[PBEsol+U] Ba2FeInO6 (space group Fm-3m) (remark: not the ground state): density of states within about 0.2 eV of the Fermi level = 0.365 states/eV per atom, spin polarisation near the Fermi level = -13.25 %, largest spin moment on one atom = 3.152 μB
[MS-PBEl] Ta2AlC MAX phase (space group P63/mmc): density of states within about 0.2 eV of the Fermi level = 0.338 states/eV per atom
[HSE06+D3(BJ)] ordered ZrTe0.75Se0.25 (space group I4mm): density of states within about 0.4 eV of the Fermi level = 0.405 states/eV per atom, highest zone-centre vibration of the computed cell = 238.9 cm⁻¹, energy of mixing from ZrTe and ZrSe in the P4/nmm structure = 20.92 meV/atom
[PBEsol+D3(BJ)] ordered Ge0.5Si0.5C (space group R3m), +1% uniaxial deformation along [0001], cell otherwise fixed: calculated band gap = 0.28 eV
[hybrid DFT (HSE06)] CuInBi (space group P6_3mc): lowest optical phonon at the zone centre (negative if imaginary) = 35.86 cm⁻¹
[PBE0] ordered CaBr0.5Cl3.5 (space group P1): calculated band gap = 4.26 eV
[DD-RSH-CAM] BiSb3Te4Br4 (space group Cm): calculated band gap = 1.39 eV
[DFT (r2SCAN)] Co3NiSi8 (space group Pm-3m): volume = 12.6 Å³/atom
[MACE-MPA-0 (machine-learned potential)] Ag2HgGeS2Te2 (space group C2), -3% uniaxial strain along [010]: lowest optical phonon at the zone centre (negative if imaginary) = 23.97 cm⁻¹
[DFT-PBEsol] SrLiAs (space group P63/mmc): elastic Debye temperature = 341.4 K
[HSE12s] CaIr2B2 (space group Fddd): density of states within about 0.2 eV of the Fermi level = 0.104 states/eV per atom
[r2SCAN+rVV10] Sn2PtS3Se3 (space group Cm), +2% (001) biaxial strain: energy relative to the unstrained cell = 8.748 meV/atom, mean in-plane stress, positive in tension = 2.956 GPa